DFT results

crystal & space group & case & functional & remark & mean outward NN displacement Δr around the defect [angstrom] & max. displacement of host atoms [angstrom] \\
\hline
Fe-Ru compound Fe$_{7}$Ru & No. 229 & neutral iron antisite on the ruthenium site, 32-atom cell & DFT (PBEsol) & - & -0.029 & 0.029 \\
tantalum tungsten molybdenum nitride (TaW$_{2}$Mo$_{2}$N$_{5}$) & No. 187 & neutral nitrogen vacancy defect (next to 6 W), 40-atom cell & DFT (PBE) & - & -0.038 & 0.070 \\
ordered PbSe$_{0.25}$Te$_{0.75}$ & No. 166 & neutral selenium antisite on the tellurium site (site 2 of 2), 32-atom cell & DFT-LDA & - & -0.099 & 0.105 \\
indium gallium aluminum nitride (In$_{3}$GaAl$_{2}$N$_{6}$) & No. 156 & neutral nitrogen vacancy defect (next to 1 Al and 3 In), 36-atom cell & DFT (PBE) & - & 0.035 & 0.567 \\
cobalt nickel silicide (Co$_{3}$NiSi$_{8}$) & No. 47 & neutral silicon vacancy defect (next to 3 Co, 1 Ni and 6 Si), 24-atom cell & DFT (PBE) & - & -0.016 & 0.135 \\
GeSiN$_{2}$O & No. 8 & neutral germanium vacancy defect, 30-atom cell & DFT (PBEsol) & - & -0.077 & 0.447 \\
titanium orthosilicate (TiSiO$_{4}$) & No. 216 & neutral oxygen vacancy defect, 24-atom cell & DFT (PBEsol) & - & -0.223 & 0.298 \\
indium gallium aluminum nitride (In$_{5}$GaAlN$_{7}$) & No. 160 & neutral aluminum antisite on the indium site (site 3 of 5), 42-atom cell & DFT (PBE) & - & -0.214 & 0.249 \\
HfZrSe$_{2}$Te$_{2}$ & No. 156 & neutral zirconium vacancy defect, 24-atom cell & r²SCAN+D3(BJ) & doubtful: the cell, or its vacuum, may be too small for this result & 0.121 & 0.476 \\
ordered GaTe$_{0.5}$Se$_{0.5}$ & No. 156 & neutral gallium vacancy defect (site 1 of 8), 48-atom cell & PBE+D3(BJ) & - & 0.029 & 0.526 \\
magnesium cadmium zinc oxide (MgCdZn$_{4}$O$_{6}$) & No. 10 & neutral oxygen vacancy defect (site 3 of 4), 24-atom cell & DFT (PBEsol) & - & -0.055 & 0.056 \\
IrPdGe & P4/nmm & neutral Ir vacancy, 24-atom cell & DFT (PBE) & - & -0.063 & 0.224 \\
In$_{2}$GaP$_{2}$Sb & No. 156 & neutral phosphorus vacancy defect (next to 1 Ga and 3 In), 24-atom cell & DFT (PBEsol) & - & -0.369 & 0.407 \\
rock-salt zinc oxide & - & neutral zinc vacancy defect, 32-atom cell & DFT (PBE) & - & 0.160 & 0.160 \\
ordered Ga$_{0.25}$Al$_{0.75}$N & No. 215 & neutral nitrogen vacancy defect, 32-atom cell & DFT (PBEsol) & - & -0.027 & 0.060 \\
ordered In$_{1.5}$Al$_{0.5}$O$_{3}$ & No. 146 & neutral indium vacancy defect (site 1 of 3), 40-atom cell & DFT (PBE) & - & 0.171 & 0.213 \\